Formula; Case; Method; Remark; E_ads for reactive adsorption from the gas phase (negative if exothermic) [eV]
SiMe2Cl2 adsorbed on Ru(0001), with a quarter layer of O in hcp hollows (2×2); coverage 0.99 per nm², reacted: split into SiC2H6Cl (on O and Ru) and Cl (on Ru), 1 Si-Cl bond opened; vdW-DF2; "not checked against measurements; other products may be lower"; -1.51
Pt(MeCp)Me3 adsorbed on bare TiN(111), ending in Ti; coverage 1.08 per nm², reacted: split into PtC7H10 (on Ti) and 2 × CH3 (on Ti), 4 Pt-C bonds opened; rev-vdW-DF2; "the same calculation in r2SCAN+rVV10 missed its lab check; other products may be lower"; -7.37
HfCl4 on clean amorphous HfO2; coverage 0.84 per nm², reacted: split into HfCl3 (on Hf and O) and Cl (on Hf), 1 Hf-Cl bond opened; rev-vdW-DF2//r2SCAN+rVV10; "not checked against measurements; one small patch, and a learned potential made the glass; other products may be lower"; -3.44
AlMe2(OiPr) adsorbed on bare Si0.5Ge0.5(100), with buckled dimers (p(2×2)); coverage 0.82 per nm², reacted: split into AlC4H10O (on Ge and Si) and CH3 (on Si), 1 Al-C bond opened; r2SCAN+rVV10; "this method missed its lab check; one random arrangement of the alloy; counts from the monomer, though the vapour can be largely dimers; other products may be lower"; -3.31
WF6 adsorbed on α-cristobalite SiO2(101) with 4.9 Si-CH3 per nm²; coverage 0.61 per nm², reacted: split into WCH3F5 (with CH3 from the surface, unbound) and F (on Si), 1 W-F bond opened; RPBE-D3//r2SCAN+rVV10; "not checked against measurements; other products may be lower"; -0.18
TaCl5 on clean Si(100)-p(2×2) with buckled dimers; coverage 0.85 per nm², reacted: split into TaCl4 (on Si) and Cl (on Si), 1 Ta-Cl bond opened; RPBE-D3//r2SCAN+rVV10; "the same calculation in r2SCAN+rVV10 missed its lab check; other products may be lower"; -2.11
SiCl4 adsorbed on bare InP(110); coverage 0.68 per nm², reacted: split into SiCl3 (on P) and Cl (on In), 1 Si-Cl bond opened; r2SCAN+rVV10; "this method missed its lab check; other products may be lower"; -1.49
NH on am-Al2O3 with a surface OH concentration of 7.2×10¹⁴ cm⁻²; coverage 0.90 per nm², reacted: NH2 (with H from the surface, on O); r2SCAN+rVV10; "not checked against measurements; one small patch, and a learned potential made the glass; the surface is metastable, as it has a lower form; other products may be lower"; -2.12